Simulation summary

magnesium iridium germanide (MgIrGe) (P4/nmm, No. 129), (100) surface plane, 6.1 Å thick layer
functional: BLYP
work function: 3.72 eV

HfPt4Se9Te (P3m1), neutral Pt vacancy (site 4 of 4), 45-atom cell
functional: rev-vdW-DF2
electronic density of states near the Fermi level (within about 0.4 eV): 0.330 states/eV per atom

Cs2ThBr5I (I4mm, No. 107), Ba_Cs, 1 out of 8
functional: PBEsol
net magnetic moment of the simulation cell (spin only): 1 μ_B
maximum spin magnetic moment on a single atom: 0.182 μ_B

intermetallic CrRhPtPd (Pm, No. 6)
functional: r2SCAN
lattice parameter a: 2.716 Å
b-axis lattice constant: 2.716 Å
c: 7.722 Å

gold tin indium selenide (AuSnInSe3) (Cmcm, No. 63), (110) surface plane, 11.5 Å thick layer
functional: PBEsol
ionization energy: 5.17 eV

calcium gallium iodide (CaGaI3) (C2/m, No. 12), (110) surface plane, 12.9 Å thick layer
functional: HSEsol
calculated E_gap: 3.84 eV

LuTlS2 (R-3m), (11-20) surface, 3.9 Å film
functional: HSE06
calculated E_gap: 3.33 eV

Ba4SiGe3N8 (P-4)
functional: HSE06
photon energy at which the absorption coefficient reaches 10 μm⁻¹: 4.423 eV
power reflection coefficient at 589 nm: 15.75 %
589 nm refractive index: 2.316
k at 589 nm: 0.000
193 nm refractive index: 2.693
k at 193 nm: 1.187

scandium nitride (Sc6N5) (C2/m, No. 12), (110) surface plane, 9.1 Å thick layer
functional: HSE06
remark: doubtful: it includes the strain energy of another functional's geometry
surface energy per unit area: 2.22 J/m^2

CuClI (P-1, No. 2)
functional: r2SCAN
electronic density of states near the Fermi level (within about 0.2 eV): 0.539 states/eV per atom

intermetallic Ag3Sn, (100)-oriented slab, thickness ≈ 9 Å, indexed as {11-20} in the underlying hexagonal cell, Pd substituted for the outermost Ag
functional: PBEsol
remark: doubtful
electronic density of states near the Fermi level (within about 0.2 eV): 0.383 states/eV per atom

manganese cobalt silicide (Mn5Co6Si) (Immm, No. 71), O_i×, 24-atom supercell, referenced to the pure elements
functional: r2SCAN
E_f: 0.19 eV

magnesium chromium nickel oxide (Mg6CrNiO8) (P4/mmm, No. 123), Va_O× (next to 4 Mg and 2 Ni), cell size N_atoms = 32
functional: HSE06
net magnetic moment of the simulation cell (spin only): 10.07 μ_B
maximum spin magnetic moment on a single atom: 3.059 μ_B

α-cristobalite SiO2 (P41212), Pd substituting for Si, 1 in 8
functional: r2SCAN
net magnetic moment of the simulation cell (spin only): 2 μ_B
maximum spin magnetic moment on a single atom: 0.720 μ_B

indium gallium aluminum nitride (In2GaAl2N5) (I-4m2, No. 119), Va_N× (next to 2 Al and 2 In), 50-atom supercell, referenced to the pure elements
functional: PET-MAD-S 1.6 (machine-learned potential)
E_f: 2.20 eV

quadruple perovskite BiMn7O12 (Cm, No. 8)
functional: HSE06
maximum spin magnetic moment on a single atom: 3.628 μ_B

K2Al2SeSTe2 (C2, No. 5)
functional: MGGAC
directionally averaged hole effective mass (harmonic mean): 1.214 m₀

Zn6S5Se (P31m), neutral Zn vacancy (site 3 of 3), 36-atom cell
functional: r2SCAN
average displacement of first-nearest-neighbor atoms away from the defect site: -0.043 Å
max. displacement of host atoms: 0.154 Å

calcium orthovanadate (Ca3V2O8) (C2/m, No. 12), Sn_V, 1 out of 8
functional: HISS
calculated E_gap (HOMO-LUMO): 3.491 eV
net magnetic moment of the simulation cell (spin only): 1 μ_B
maximum spin magnetic moment on a single atom: 0.847 μ_B

intermetallic Hf2ZrCo3 (P4/mmm, No. 123), (110) surface plane, 8.8 Å thick layer
functional: rVV10
work function: 4.12 eV

intermetallic CrRh5 (Cm, No. 8)
functional: r2SCAN
electronic density of states near the Fermi level (within about 0.4 eV): 1.168 states/eV per atom

intermetallic La2Ir2Ni (Immm, No. 71)
functional: PBEsol
V/N: 20.4 A^3/atom

Ba2CN2BrI (Cm, No. 8), Va_Br×, cell size N_atoms = 28
functional: DD-r2SCANH
calculated widest DOS gap near the Fermi level E_F: 3.898 eV
calculated E_gap (HOMO-LUMO): 1.772 eV
net magnetic moment of the simulation cell (spin only): 1 μ_B
maximum spin magnetic moment on a single atom: 0.017 μ_B

intermetallic MoAl4 (I4/m, No. 87), (100) surface plane, 9.8 Å thick layer
functional: PBEsol
work function: 4.57 eV